Relaxed structures from a DFT study of Mg at the Σ7 (111) twist grain boundary in fcc Cu

They can include metastable forms and reference structures, such as a clean host or a free molecule. Learned potentials proposed many of the starting structures, and made any amorphous part.

A periodic cell (Cu272Mg), relaxed in r2SCAN with the first 42 atoms held:
273
Lattice="10.0342 5.7932 0 -10.0342 5.7932 0 0.9193 1.8469 27.0566" pbc="T T T"
Cu -2.649 2.04 0.041
Cu -4.966 2.892 0.038
Cu 1.723 2.892 0.038
Cu -0.711 3.716 0.015
Cu 5.978 3.716 0.015
Cu -7.898 6.226 0.034
Cu -1.209 6.226 0.034
Cu 5.481 6.226 0.034
Cu -5.994 7.833 0.041
Cu 0.696 7.833 0.041
Cu -1.621 8.685 0.038
Cu 2.634 9.509 0.015
Cu -0.296 1.278 0.087
Cu -3.052 4.601 0.088
Cu 3.637 4.601 0.088
Cu -5.489 5.315 0.107
Cu 1.201 5.315 0.107
Cu 7.89 5.315 0.107
Cu -3.64 7.071 0.087
Cu 3.049 7.071 0.087
Cu 0.293 10.394 0.088
Cu 1.228 2.668 24.914
Cu -2.705 5.989 24.91
Cu 3.984 5.988 24.91
Cu -4.551 7.746 24.891
Cu 2.138 7.746 24.891
Cu 8.828 7.746 24.891
Cu -2.117 8.461 24.914
Cu 4.572 8.461 24.914
Cu 0.64 11.782 24.91
Cu 3.565 3.552 24.982
Cu -0.69 4.374 24.962
Cu -5.063 5.232 24.956
Cu 1.626 5.232 24.956
Cu -6.964 6.836 24.963
Cu -0.274 6.836 24.963
Cu 6.415 6.836 24.963
Cu 0.22 9.345 24.982
Cu 6.91 9.345 24.982
Cu -4.034 10.167 24.962
Cu 2.655 10.167 24.962
Cu -1.718 11.024 24.956
Cu 2.633 1.786 2.118
Cu 0.25 2.631 2.11
Cu -2.138 3.434 2.107
Cu 4.551 3.435 2.107
Cu -4.521 4.265 2.133
Cu 2.168 4.264 2.132
Cu -6.94 5.096 2.113
Cu -0.25 5.097 2.112
Cu 6.44 5.097 2.115
Cu -9.316 5.942 2.129
Cu -2.626 5.942 2.128
Cu 4.064 5.942 2.129
Cu 1.669 6.75 2.13
Cu 8.358 6.749 2.133
Cu -5.021 6.75 2.131
Cu -0.712 7.58 2.118
Cu 5.978 7.579 2.119
Cu -3.094 8.425 2.11
Cu 3.596 8.424 2.109
Cu 1.207 9.228 2.107
Cu -1.176 10.058 2.134
Cu 1.199 1.514 4.18
Cu -1.187 2.337 4.18
Cu -3.573 3.161 4.182
Cu 3.115 3.161 4.18
Cu -5.967 3.994 4.179
Cu 0.72 3.996 4.178
Cu -1.671 4.819 4.176
Cu 5.019 4.819 4.178
Cu -4.056 5.648 4.186
Cu 2.633 5.646 4.184
Cu 9.323 5.647 4.19
Cu -6.449 6.472 4.18
Cu 0.242 6.473 4.18
Cu 6.931 6.472 4.185
Cu -2.145 7.309 4.18
Cu 4.545 7.307 4.18
Cu -4.532 8.132 4.178
Cu 2.159 8.13 4.176
Cu -0.229 8.955 4.183
Cu -2.623 9.789 4.182
Cu 1.674 10.611 4.178
Cu -0.236 1.232 6.245
Cu 1.671 2.888 6.237
Cu -0.718 3.716 6.241
Cu -3.103 4.54 6.242
Cu 3.586 4.538 6.242
Cu -5.491 5.368 6.241
Cu 1.198 5.368 6.242
Cu 7.888 5.369 6.249
Cu -7.883 6.196 6.238
Cu -1.189 6.199 6.234
Cu 5.498 6.196 6.243
Cu -3.58 7.028 6.24
Cu 3.11 7.021 6.237
Cu -5.97 7.85 6.241
Cu 0.723 7.851 6.243
Cu 7.41 7.851 6.249
Cu -1.669 8.681 6.244
Cu 5.021 8.678 6.242
Cu -4.06 9.509 6.244
Cu 2.631 9.507 6.239
Cu 0.242 10.332 6.246
Cu 0.228 2.615 8.301
Cu -2.158 3.438 8.315
Cu 4.536 3.43 8.309
Cu -4.538 4.258 8.302
Cu 2.149 4.257 8.303
Cu -6.925 5.091 8.297
Cu -0.235 5.095 8.301
Cu 6.456 5.092 8.308
Cu -2.618 5.922 8.285
Cu 4.064 5.912 8.297
Cu -5.014 6.747 8.301
Cu 1.679 6.744 8.304
Cu 8.366 6.747 8.313
Cu -7.414 7.578 8.292
Cu -0.709 7.574 8.302
Cu 5.975 7.573 8.314
Cu -3.11 8.405 8.307
Cu 3.58 8.392 8.291
Cu 1.198 9.229 8.311
Cu -1.192 10.051 8.311
Cu 0.718 11.71 8.304
Cu 1.167 1.52 10.346
Cu -4.036 5.631 10.334
Cu -6.457 6.486 10.345
Cu -2.144 7.306 10.344
Cu 4.053 9.754 10.343
Cu -1.213 2.343 10.382
Cu 3.095 3.145 10.378
Cu -3.602 3.154 10.402
Cu 0.715 3.989 10.368
Cu -1.656 4.819 10.355
Cu 5.028 4.804 10.353
Cu 2.631 5.619 10.355
Cu 0.261 6.469 10.37
Cu 6.945 6.471 10.377
Cu 4.526 7.285 10.353
Cu -4.552 8.12 10.387
Cu 2.144 8.118 10.375
Cu -0.236 8.938 10.378
Cu -2.627 9.778 10.374
Cu 1.693 10.609 10.368
Cu -0.712 11.418 10.364
Cu -2.985 4.492 12.429
Cu 3.647 4.513 12.403
Cu -1.176 6.248 12.382
Cu 5.504 6.213 12.378
Cu -7.952 6.281 12.376
Cu 3.053 6.95 12.405
Cu -3.566 7.008 12.38
Cu 9.718 6.978 12.404
Cu 0.296 10.292 12.408
Cu 1.634 2.892 12.456
Cu -0.671 3.718 12.452
Mg -5.482 5.345 12.503
Cu 1.215 5.337 12.458
Cu 7.903 5.338 12.462
Cu 0.707 7.839 12.48
Cu 7.391 7.845 12.485
Cu -5.979 7.89 12.496
Cu 4.955 8.604 12.464
Cu -1.693 8.691 12.453
Cu -4.029 9.519 12.456
Cu 2.621 9.47 12.457
Cu 0.286 1.624 14.638
Cu 2.636 2.393 14.605
Cu -1.735 3.24 14.588
Cu 0.693 4.067 14.572
Cu 3.03 4.947 14.637
Cu 1.181 6.571 14.591
Cu 7.882 6.574 14.592
Cu -3.082 7.419 14.647
Cu 3.608 7.411 14.649
Cu -0.718 8.175 14.601
Cu 5.979 8.185 14.608
Cu 1.598 9.032 14.603
Cu -5.081 9.055 14.6
Cu 4.03 9.82 14.641
Cu -2.647 9.86 14.571
Cu -0.302 10.744 14.639
Cu 2.154 11.454 14.647
Cu -3.661 4.942 14.665
Cu -1.235 5.663 14.659
Cu 5.467 5.677 14.664
Cu -5.492 6.615 14.686
Cu -0.263 2.985 16.666
Cu 2.121 3.796 16.669
Cu -2.177 4.618 16.702
Cu 4.505 4.632 16.696
Cu -6.457 5.453 16.701
Cu 0.229 5.454 16.672
Cu 6.923 5.457 16.673
Cu -4.072 6.297 16.717
Cu 2.605 6.295 16.69
Cu 9.303 6.298 16.684
Cu -8.369 7.105 16.689
Cu -1.686 7.106 16.692
Cu 5.003 7.113 16.696
Cu 0.691 7.934 16.682
Cu 7.39 7.937 16.68
Cu -5.997 7.958 16.712
Cu -3.612 8.784 16.671
Cu 3.068 8.769 16.698
Cu -1.22 9.587 16.665
Cu 5.472 9.585 16.694
Cu 1.165 10.417 16.69
Cu 1.174 2.703 18.74
Cu -0.732 4.357 18.747
Cu 5.953 4.363 18.745
Cu 1.654 5.186 18.745
Cu -0.258 6.837 18.749
Cu 6.433 6.84 18.748
Cu 8.822 7.672 18.742
Cu -2.172 8.498 18.741
Cu 0.214 9.321 18.747
Cu -1.688 10.979 18.74
Cu 0.698 11.806 18.749
Cu -3.126 3.526 18.756
Cu 3.557 3.537 18.759
Cu -5.032 5.186 18.761
Cu -2.643 6.011 18.76
Cu 4.04 6.017 18.754
Cu -6.947 6.841 18.758
Cu -4.558 7.676 18.755
Cu 2.125 7.669 18.754
Cu 4.516 8.498 18.753
Cu 2.607 10.152 18.755
Cu -1.693 3.256 20.814
Cu 0.701 4.089 20.81
Cu -3.601 4.912 20.822
Cu 3.086 4.916 20.82
Cu -1.214 5.735 20.816
Cu 5.473 5.738 20.814
Cu -5.519 6.573 20.817
Cu 1.169 6.57 20.813
Cu 7.861 6.572 20.808
Cu -3.126 7.398 20.809
Cu 3.561 7.398 20.81
Cu 10.252 7.397 20.804
Cu -7.432 8.227 20.818
Cu -0.743 8.224 20.813
Cu 5.948 8.225 20.817
Cu 1.648 9.05 20.816
Cu -5.039 9.053 20.816
Cu -2.645 9.884 20.807
Cu 4.043 9.884 20.817
Cu -0.258 10.706 20.813
Cu 2.128 11.531 20.817
Cu -0.245 2.995 22.862
Cu 2.136 3.826 22.89
Cu -2.163 4.628 22.888
Cu 4.526 4.629 22.887
Cu 0.218 5.473 22.879
Cu 6.907 5.474 22.876
Cu -4.09 6.304 22.866
Cu 2.598 6.304 22.866
Cu -8.386 7.112 22.869
Cu -1.695 7.112 22.869
Cu 4.994 7.112 22.87
Cu -6.009 7.957 22.884
Cu 0.68 7.956 22.883
Cu 7.371 7.955 22.882
Cu -3.59 8.789 22.863
Cu 3.098 8.789 22.865
Cu -1.209 9.619 22.887
Cu 5.481 9.618 22.892
Cu 1.18 10.422 22.887
Cu 3.562 11.268 22.88
Cu -0.746 12.096 22.863

A periodic cell (Cu272Mg), relaxed in r2SCAN with the first 42 atoms held:
273
Lattice="10.0342 5.7932 0 -10.0342 5.7932 0 0.9193 1.8469 27.0566" pbc="T T T"
Cu -2.649 2.04 0.041
Cu -4.966 2.892 0.038
Cu 1.723 2.892 0.038
Cu -0.711 3.716 0.015
Cu 5.978 3.716 0.015
Cu -7.898 6.226 0.034
Cu -1.209 6.226 0.034
Cu 5.481 6.226 0.034
Cu -5.994 7.833 0.041
Cu 0.696 7.833 0.041
Cu -1.621 8.685 0.038
Cu 2.634 9.509 0.015
Cu -0.296 1.278 0.087
Cu -3.052 4.601 0.088
Cu 3.637 4.601 0.088
Cu -5.489 5.315 0.107
Cu 1.201 5.315 0.107
Cu 7.89 5.315 0.107
Cu -3.64 7.071 0.087
Cu 3.049 7.071 0.087
Cu 0.293 10.394 0.088
Cu 1.228 2.668 24.914
Cu -2.705 5.989 24.91
Cu 3.984 5.988 24.91
Cu -4.551 7.746 24.891
Cu 2.138 7.746 24.891
Cu 8.828 7.746 24.891
Cu -2.117 8.461 24.914
Cu 4.572 8.461 24.914
Cu 0.64 11.782 24.91
Cu 3.565 3.552 24.982
Cu -0.69 4.374 24.962
Cu -5.063 5.232 24.956
Cu 1.626 5.232 24.956
Cu -6.964 6.836 24.963
Cu -0.274 6.836 24.963
Cu 6.415 6.836 24.963
Cu 0.22 9.345 24.982
Cu 6.91 9.345 24.982
Cu -4.034 10.167 24.962
Cu 2.655 10.167 24.962
Cu -1.718 11.024 24.956
Cu 2.635 1.783 2.119
Cu 0.253 2.628 2.11
Cu -2.136 3.431 2.105
Cu 4.553 3.431 2.108
Cu -4.52 4.262 2.133
Cu 2.171 4.261 2.133
Cu -6.938 5.094 2.114
Cu -0.248 5.093 2.113
Cu 6.441 5.093 2.114
Cu -9.314 5.939 2.129
Cu -2.624 5.939 2.129
Cu 4.066 5.939 2.129
Cu -5.02 6.746 2.132
Cu 1.67 6.746 2.131
Cu 8.359 6.745 2.13
Cu -0.71 7.575 2.118
Cu 5.979 7.576 2.117
Cu -3.093 8.421 2.11
Cu 3.597 8.421 2.11
Cu 1.208 9.225 2.107
Cu -1.175 10.054 2.132
Cu 1.203 1.508 4.181
Cu -1.183 2.33 4.174
Cu -3.57 3.156 4.178
Cu 3.119 3.154 4.184
Cu -5.965 3.99 4.18
Cu 0.726 3.988 4.179
Cu -1.667 4.811 4.176
Cu 5.021 4.811 4.178
Cu -4.053 5.642 4.188
Cu 2.637 5.641 4.187
Cu 9.325 5.641 4.186
Cu -6.446 6.467 4.184
Cu 0.244 6.465 4.18
Cu 6.932 6.466 4.179
Cu -2.143 7.301 4.18
Cu 4.548 7.302 4.179
Cu -4.529 8.124 4.18
Cu 2.161 8.125 4.176
Cu -0.227 8.948 4.18
Cu -2.622 9.781 4.18
Cu 1.677 10.606 4.177
Cu -0.23 1.221 6.241
Cu 1.681 2.875 6.245
Cu -0.71 3.701 6.234
Cu -3.098 4.531 6.242
Cu 3.59 4.529 6.246
Cu -5.486 5.361 6.248
Cu 1.204 5.358 6.243
Cu 7.888 5.361 6.24
Cu -7.877 6.186 6.243
Cu -1.188 6.186 6.237
Cu 5.5 6.186 6.239
Cu -3.575 7.017 6.246
Cu 3.115 7.017 6.24
Cu -5.964 7.841 6.248
Cu 0.725 7.84 6.239
Cu 7.415 7.84 6.237
Cu -1.666 8.669 6.241
Cu 5.028 8.672 6.237
Cu -4.056 9.498 6.244
Cu 2.635 9.5 6.24
Cu 0.245 10.323 6.241
Cu 0.242 2.594 8.304
Cu -2.147 3.419 8.299
Cu 4.541 3.421 8.313
Cu -4.529 4.249 8.306
Cu 2.155 4.244 8.31
Cu -6.917 5.079 8.308
Cu -0.232 5.069 8.29
Cu 6.456 5.081 8.304
Cu -2.619 5.908 8.3
Cu 4.064 5.905 8.3
Cu -5.005 6.736 8.313
Cu 1.682 6.733 8.301
Cu 8.371 6.735 8.3
Cu -7.398 7.556 8.31
Cu -0.71 7.559 8.298
Cu 5.982 7.558 8.298
Cu -3.103 8.393 8.31
Cu 3.597 8.395 8.292
Cu 1.2 9.214 8.301
Cu -1.196 10.046 8.294
Cu 0.725 11.695 8.3
Cu -1.666 4.785 10.344
Cu 0.249 6.429 10.344
Cu 4.549 7.282 10.345
Cu 1.191 1.487 10.355
Cu -1.196 2.322 10.372
Cu -3.583 3.122 10.37
Cu 3.103 3.125 10.384
Cu 0.72 3.964 10.373
Cu 5.027 4.8 10.359
Cu -4.047 5.612 10.362
Cu 2.628 5.61 10.367
Cu -6.424 6.452 10.378
Cu 6.956 6.454 10.365
Cu -2.148 7.293 10.362
Cu -4.538 8.117 10.387
Cu 2.179 8.114 10.353
Cu -0.252 8.941 10.351
Cu -2.625 9.771 10.375
Cu 4.077 9.766 10.373
Cu 1.691 10.583 10.363
Cu -0.71 11.413 10.351
Cu -0.689 3.712 12.448
Cu -3.065 4.451 12.405
Cu 3.655 4.462 12.416
Cu -7.865 6.239 12.386
Cu -1.247 6.174 12.362
Cu 5.543 6.217 12.376
Cu -3.631 6.947 12.412
Cu 3.144 6.906 12.392
Cu 9.751 6.977 12.399
Cu 4.973 8.648 12.45
Cu 0.302 10.344 12.395
Cu 1.63 2.847 12.457
Cu -5.455 5.332 12.465
Cu 1.244 5.285 12.483
Cu 7.922 5.326 12.46
Cu -5.967 7.833 12.482
Mg 0.725 7.827 12.51
Cu 7.412 7.834 12.473
Cu -1.754 8.657 12.48
Cu -4.041 9.512 12.454
Cu 2.683 9.543 12.471
Cu 0.263 1.64 14.643
Cu 2.63 2.402 14.603
Cu -1.748 3.266 14.585
Cu 0.682 4.069 14.582
Cu -3.649 4.974 14.631
Cu 3.028 4.963 14.637
Cu -5.506 6.585 14.594
Cu 7.873 6.587 14.587
Cu -3.08 7.447 14.647
Cu 3.584 7.451 14.643
Cu 5.971 8.194 14.596
Cu -5.091 9.054 14.593
Cu -2.665 9.886 14.578
Cu 4.046 9.877 14.58
Cu -0.315 10.745 14.638
Cu -1.215 5.705 14.666
Cu 5.443 5.693 14.663
Cu 1.181 6.555 14.675
Cu -0.734 8.216 14.666
Cu 1.617 9.071 14.651
Cu 2.114 11.48 14.668
Cu -0.275 3 16.672
Cu 2.118 3.81 16.669
Cu -2.188 4.636 16.69
Cu 4.502 4.635 16.694
Cu -6.464 5.468 16.677
Cu 0.219 5.459 16.704
Cu 6.913 5.474 16.673
Cu -4.085 6.311 16.686
Cu 2.616 6.31 16.71
Cu 9.292 6.314 16.686
Cu -8.38 7.126 16.693
Cu -1.695 7.119 16.712
Cu 4.999 7.126 16.689
Cu -5.997 7.951 16.679
Cu 0.693 7.953 16.712
Cu 7.381 7.952 16.674
Cu -3.614 8.797 16.673
Cu 3.081 8.797 16.69
Cu -1.231 9.612 16.691
Cu 5.468 9.603 16.665
Cu 1.152 10.44 16.713
Cu 1.168 2.718 18.742
Cu -3.134 3.538 18.747
Cu 3.557 3.539 18.748
Cu 5.951 4.371 18.745
Cu -5.038 5.196 18.742
Cu -6.951 6.851 18.748
Cu 6.429 6.851 18.747
Cu -4.563 7.683 18.744
Cu 8.814 7.685 18.744
Cu 4.517 8.509 18.746
Cu -1.694 10.995 18.749
Cu -0.744 4.368 18.753
Cu 1.654 5.197 18.753
Cu -2.654 6.02 18.756
Cu 4.044 6.024 18.758
Cu -0.262 6.849 18.764
Cu 2.129 7.684 18.759
Cu -2.177 8.509 18.75
Cu 0.21 9.335 18.763
Cu 2.604 10.166 18.752
Cu 0.69 11.823 18.757
Cu -1.699 3.264 20.815
Cu 0.696 4.098 20.812
Cu -3.608 4.919 20.816
Cu 3.085 4.92 20.818
Cu -1.221 5.744 20.819
Cu 5.473 5.744 20.815
Cu -5.522 6.579 20.809
Cu 1.168 6.579 20.818
Cu 7.857 6.581 20.811
Cu -3.131 7.404 20.807
Cu 3.561 7.404 20.811
Cu 10.247 7.408 20.807
Cu -7.435 8.233 20.814
Cu -0.746 8.233 20.822
Cu 5.945 8.232 20.815
Cu -5.042 9.057 20.812
Cu 1.647 9.058 20.82
Cu -2.648 9.891 20.811
Cu 4.041 9.891 20.81
Cu -0.261 10.716 20.82
Cu 2.125 11.539 20.814
Cu -0.248 3 22.864
Cu 2.135 3.829 22.889
Cu -2.166 4.632 22.887
Cu 4.525 4.632 22.886
Cu 0.215 5.477 22.88
Cu 6.906 5.478 22.878
Cu -4.093 6.307 22.864
Cu 2.598 6.307 22.866
Cu -8.387 7.117 22.868
Cu -1.698 7.116 22.871
Cu 4.993 7.115 22.869
Cu -6.01 7.96 22.882
Cu 0.679 7.96 22.886
Cu 7.368 7.96 22.884
Cu -3.592 8.793 22.863
Cu 3.098 8.792 22.865
Cu -1.211 9.623 22.891
Cu 5.479 9.622 22.889
Cu 1.18 10.427 22.888
Cu 3.561 11.271 22.877
Cu -0.748 12.102 22.865

A periodic cell (Cu272Mg), relaxed in r2SCAN with the first 42 atoms held:
273
Lattice="10.0342 5.7932 0 -10.0342 5.7932 0 0.9193 1.8469 27.0566" pbc="T T T"
Cu -2.649 2.04 0.041
Cu -4.966 2.892 0.038
Cu 1.723 2.892 0.038
Cu -0.711 3.716 0.015
Cu 5.978 3.716 0.015
Cu -7.898 6.226 0.034
Cu -1.209 6.226 0.034
Cu 5.481 6.226 0.034
Cu -5.994 7.833 0.041
Cu 0.696 7.833 0.041
Cu -1.621 8.685 0.038
Cu 2.634 9.509 0.015
Cu -0.296 1.278 0.087
Cu -3.052 4.601 0.088
Cu 3.637 4.601 0.088
Cu -5.489 5.315 0.107
Cu 1.201 5.315 0.107
Cu 7.89 5.315 0.107
Cu -3.64 7.071 0.087
Cu 3.049 7.071 0.087
Cu 0.293 10.394 0.088
Cu 1.228 2.668 24.914
Cu -2.705 5.989 24.91
Cu 3.984 5.988 24.91
Cu -4.551 7.746 24.891
Cu 2.138 7.746 24.891
Cu 8.828 7.746 24.891
Cu -2.117 8.461 24.914
Cu 4.572 8.461 24.914
Cu 0.64 11.782 24.91
Cu 3.565 3.552 24.982
Cu -0.69 4.374 24.962
Cu -5.063 5.232 24.956
Cu 1.626 5.232 24.956
Cu -6.964 6.836 24.963
Cu -0.274 6.836 24.963
Cu 6.415 6.836 24.963
Cu 0.22 9.345 24.982
Cu 6.91 9.345 24.982
Cu -4.034 10.167 24.962
Cu 2.655 10.167 24.962
Cu -1.718 11.024 24.956
Cu 2.633 1.783 2.118
Cu 0.251 2.629 2.11
Cu -2.137 3.432 2.106
Cu 4.552 3.432 2.107
Cu -4.52 4.262 2.132
Cu 2.169 4.262 2.133
Cu -6.939 5.094 2.113
Cu -0.249 5.094 2.113
Cu 6.44 5.094 2.115
Cu -9.315 5.939 2.128
Cu -2.625 5.94 2.129
Cu 4.065 5.939 2.128
Cu -5.021 6.747 2.131
Cu 1.669 6.747 2.131
Cu 8.358 6.747 2.132
Cu -0.711 7.577 2.119
Cu 5.979 7.576 2.118
Cu -3.093 8.422 2.11
Cu 3.596 8.421 2.109
Cu 1.207 9.225 2.106
Cu -1.176 10.056 2.134
Cu 1.2 1.51 4.18
Cu -1.186 2.333 4.178
Cu -3.572 3.156 4.18
Cu 3.116 3.155 4.181
Cu -5.966 3.99 4.176
Cu 0.723 3.99 4.179
Cu -1.668 4.814 4.177
Cu 5.02 4.812 4.178
Cu -4.054 5.643 4.185
Cu 2.635 5.641 4.186
Cu 9.323 5.643 4.189
Cu -6.448 6.468 4.18
Cu 0.243 6.467 4.182
Cu 6.931 6.467 4.183
Cu -2.143 7.303 4.181
Cu 4.546 7.302 4.179
Cu -4.53 8.126 4.178
Cu 2.159 8.125 4.176
Cu -0.228 8.95 4.182
Cu -2.622 9.783 4.182
Cu 1.674 10.607 4.175
Cu -0.235 1.226 6.243
Cu 1.676 2.879 6.242
Cu -0.712 3.708 6.242
Cu -3.099 4.533 6.239
Cu 3.587 4.529 6.243
Cu -5.489 5.362 6.239
Cu 1.2 5.36 6.244
Cu 7.889 5.361 6.247
Cu -7.882 6.19 6.237
Cu -1.188 6.189 6.24
Cu 5.498 6.187 6.24
Cu -3.576 7.018 6.242
Cu 3.111 7.016 6.239
Cu -5.967 7.842 6.243
Cu 0.723 7.842 6.243
Cu 7.412 7.843 6.244
Cu -1.667 8.672 6.245
Cu 5.022 8.671 6.236
Cu -4.058 9.5 6.243
Cu 2.631 9.5 6.234
Cu 0.243 10.326 6.243
Cu 0.238 2.601 8.308
Cu -2.145 3.425 8.306
Cu 4.54 3.422 8.31
Cu -4.533 4.248 8.293
Cu 2.152 4.247 8.308
Cu -6.923 5.084 8.291
Cu -0.231 5.081 8.307
Cu 6.456 5.082 8.306
Cu -2.618 5.908 8.295
Cu 4.062 5.902 8.296
Cu -5.009 6.737 8.302
Cu 1.678 6.732 8.303
Cu 8.367 6.738 8.311
Cu -7.406 7.564 8.301
Cu -0.711 7.561 8.307
Cu 5.976 7.559 8.3
Cu -3.105 8.394 8.307
Cu 3.582 8.392 8.291
Cu 1.195 9.218 8.301
Cu -1.191 10.042 8.308
Cu 0.717 11.705 8.297
Cu -4.043 5.614 10.34
Cu 4.528 7.279 10.339
Cu 4.066 9.767 10.34
Cu 1.679 10.601 10.339
Cu 1.188 1.494 10.362
Cu -1.192 2.323 10.386
Cu -3.578 3.13 10.362
Cu 3.1 3.134 10.38
Cu 0.72 3.973 10.377
Cu -1.659 4.8 10.362
Cu 5.029 4.801 10.359
Cu 2.633 5.611 10.363
Cu -6.437 6.465 10.35
Cu 0.256 6.452 10.377
Cu 6.946 6.458 10.374
Cu -2.156 7.289 10.357
Cu -4.542 8.116 10.381
Cu 2.143 8.106 10.357
Cu -0.24 8.923 10.378
Cu -2.625 9.768 10.372
Cu -0.711 11.406 10.363
Cu -3.061 4.473 12.41
Cu 3.648 4.492 12.411
Cu -5.468 5.357 12.381
Cu -7.858 6.213 12.386
Cu -1.199 6.226 12.387
Cu 5.503 6.234 12.383
Cu 9.767 6.94 12.411
Cu -3.624 6.952 12.405
Cu 3.067 6.966 12.403
Cu 4.992 8.648 12.396
Cu -4.032 9.51 12.45
Cu 2.635 9.489 12.38
Cu 0.302 10.27 12.407
Cu 1.627 2.861 12.459
Cu -0.689 3.716 12.456
Cu 1.222 5.327 12.465
Cu 7.909 5.328 12.458
Cu 0.71 7.826 12.471
Cu 7.421 7.836 12.471
Cu -5.976 7.85 12.468
Cu -1.717 8.66 12.453
Mg 4.035 9.876 14.54
Cu 0.24 1.67 14.65
Cu 2.626 2.396 14.605
Cu -1.747 3.264 14.593
Cu 0.691 4.078 14.576
Cu 3.022 4.927 14.643
Cu -3.588 5 14.649
Cu -5.482 6.623 14.571
Cu 1.193 6.58 14.593
Cu 7.887 6.575 14.588
Cu -3.073 7.452 14.64
Cu -0.725 8.183 14.598
Cu 5.998 8.151 14.578
Cu 1.562 9.046 14.565
Cu -5.089 9.064 14.587
Cu -2.654 9.871 14.568
Cu -0.326 10.75 14.631
Cu -1.194 5.691 14.674
Cu 5.467 5.67 14.663
Cu 3.604 7.361 14.663
Cu 2.048 11.526 14.685
Cu -0.271 3.004 16.681
Cu 2.118 3.803 16.678
Cu -2.174 4.635 16.705
Cu 4.503 4.637 16.695
Cu -6.473 5.489 16.706
Cu 0.233 5.464 16.686
Cu 6.922 5.467 16.673
Cu -4.092 6.306 16.683
Cu 2.602 6.295 16.7
Cu 9.302 6.304 16.687
Cu -8.386 7.132 16.707
Cu -1.693 7.118 16.694
Cu 5.005 7.128 16.689
Cu 0.69 7.941 16.677
Cu 7.392 7.945 16.678
Cu -5.998 7.955 16.679
Cu -3.617 8.795 16.668
Cu 3.062 8.77 16.703
Cu -1.224 9.594 16.664
Cu 5.493 9.596 16.697
Cu 1.165 10.417 16.689
Cu 5.952 4.37 18.744
Cu 6.432 6.848 18.746
Cu -4.563 7.682 18.742
Cu 8.821 7.678 18.746
Cu -2.177 8.506 18.74
Cu 0.213 9.326 18.745
Cu -1.689 10.985 18.741
Cu 1.169 2.715 18.753
Cu -3.122 3.532 18.763
Cu 3.558 3.54 18.752
Cu -0.737 4.368 18.755
Cu -5.036 5.195 18.752
Cu 1.653 5.193 18.754
Cu -2.654 6.021 18.753
Cu 4.041 6.025 18.753
Cu -0.263 6.846 18.751
Cu -6.951 6.858 18.764
Cu 2.12 7.674 18.759
Cu 4.516 8.506 18.752
Cu 2.606 10.161 18.755
Cu 0.697 11.811 18.752
Cu -1.693 3.259 20.819
Cu 0.698 4.096 20.816
Cu -3.604 4.917 20.819
Cu 3.086 4.92 20.819
Cu -1.22 5.742 20.816
Cu 5.472 5.743 20.812
Cu -5.52 6.578 20.813
Cu 1.165 6.576 20.817
Cu 7.859 6.576 20.808
Cu -3.13 7.403 20.805
Cu 3.559 7.403 20.81
Cu 10.251 7.401 20.808
Cu -7.433 8.235 20.822
Cu -0.746 8.231 20.814
Cu 5.946 8.229 20.818
Cu -5.04 9.057 20.812
Cu 1.647 9.056 20.816
Cu -2.647 9.889 20.807
Cu 4.043 9.889 20.815
Cu -0.26 10.711 20.814
Cu 2.127 11.536 20.817
Cu -0.246 2.997 22.866
Cu 2.136 3.83 22.892
Cu -2.164 4.631 22.888
Cu 4.526 4.632 22.887
Cu 0.215 5.477 22.88
Cu 6.906 5.476 22.877
Cu -4.091 6.306 22.865
Cu 2.597 6.307 22.866
Cu -8.386 7.115 22.87
Cu -1.697 7.115 22.868
Cu 4.993 7.114 22.869
Cu -6.009 7.96 22.883
Cu 0.678 7.96 22.883
Cu 7.369 7.957 22.883
Cu -3.591 8.792 22.862
Cu 3.097 8.792 22.865
Cu -1.21 9.622 22.888
Cu 5.48 9.621 22.891
Cu 1.18 10.425 22.887
Cu 3.562 11.27 22.879
Cu -0.747 12.099 22.864
